Calculated properties

DFT-PBEsol run on MgSi9C9 [P3m1, No. 156], (11-21) slab (remark: may be polar) finished: surface energy γ = 3.06 J/m²
Meep, on r2SCAN with the gap of HSE06 run on TlSbO2 [C2/c] finished: wire grid polarizer contrast ratio at 248 nm = 42.3 dB, TM transmittance of the wire-grid polarizer at 248 nm = 42 %
PBEsol with the coupling to phonons run on V5CN4 [P-6m2, No. 187] finished: electronic specific heat coefficient γ = 11.66 mJ/(mol K²)
DFT-r2SCAN run on Sr3HfV2O9 [P-3m1], (10-12) surface finished: E_vac − E_F = 4.05 eV